{"compound": "SnTeS4", "space_group": "C2/m", "system": "2D sheet, 3 monolayers", "method": "HSE06+D3", "energy of cleavage [J/m²]": 0.22}
{"compound": "HfZr3S8", "space_group": "R-3m", "system": "2D sheet, 3 monolayers", "method": "HSE06+D3", "energy of cleavage [J/m²]": 0.24}
{"compound": "CaOBr", "space_group": "C2/m", "system": "2D sheet, 2 monolayers", "method": "rVV10", "energy of cleavage [J/m²]": 0.25}
{"compound": "Sn4TeS7", "space_group": "P3m1", "system": "2D sheet, 1 layer thick", "method": "LDA", "energy of cleavage [J/m²]": 0.22}
{"compound": "YInSe3", "space_group": "R3m", "system": "2D sheet, 3 monolayers", "method": "rVV10", "energy of cleavage [J/m²]": 0.59}
{"compound": "germanium diiodide", "space_group": "P-3m1", "system": "2D sheet, 1 layer thick", "method": "rev-vdW-DF2", "energy of cleavage [J/m²]": 0.21}
{"compound": "Zr2VS4Te2", "space_group": "Cm", "system": "2D sheet, 2 monolayers", "method": "r²SCAN+D3(BJ)", "energy of cleavage [J/m²]": 0.30}
{"compound": "Ge2Bi2S5", "space_group": "P-3m1", "system": "sheet, 1 layer", "method": "LDA", "energy of cleavage [J/m²]": 0.26}
{"compound": "Bi2Sb2STe5", "space_group": "Cm", "system": "2D sheet, 2 monolayers", "method": "r²SCAN+D3(BJ)", "energy of cleavage [J/m²]": 0.32}
{"compound": "SnPt3S8", "space_group": "P2/m", "system": "2D sheet, 3 monolayers", "method": "HSE06+D3", "energy of cleavage [J/m²]": 0.30}
{"compound": "Ga2SeS", "space_group": "P-3m1", "system": "sheet, 1 layer", "method": "PET-OMAD-S+D3(BJ) (machine-learned potential)", "energy of cleavage [J/m²]": 0.47}
{"compound": "Mo2SSeTe2", "space_group": "C2/m", "system": "sheet, 2 layers", "method": "PET-MAD-S 1.6+D3(BJ) (machine-learned potential)", "energy of cleavage [J/m²]": 0.45}